Simulation summary

HSE06+D3 run on AlAsSiSe (space group P3m1), +2% uniaxial strain along [11-20], other dimensions held finished: lowest optical phonon at the zone centre (negative if imaginary) = 68.87 cm⁻¹
r²SCAN run on tetragonal Gd3TiO (space group P-4m2, tetragonal) (remark: doubtful) finished: elastic constant C44 = 51.53 GPa, highest zone-centre vibration of the computed cell = 360.4 cm⁻¹, Poisson's ratio (Hill average) = 0.260, longitudinal speed of sound in a polycrystal = 4.012 km/s, transverse speed of sound in a polycrystal = 2.286 km/s, elastic Debye temperature = 266.8 K
HISS run on monoclinic Lu2InSn3O6 (space group C2/m, monoclinic) finished: volume = 16.2 Å³ per atom
HSE run on SrNiMnZn (space group R3m) finished: volume = 22.7 Å³ per atom